Calculated properties

Compound	Space group	Functional	Theoretical density [g/cm3]	Nearest-neighbor distance averaged over all atoms [Å]	Unit-cell edge length a [Å]	c lattice constant [Å]	Average distance from the Pb site to its 4 nearest neighbors [Å]
MgPb5Se2Te4	P3m1	DFT (PBEsol)	6.380	3.007	5.283	18.62	3.047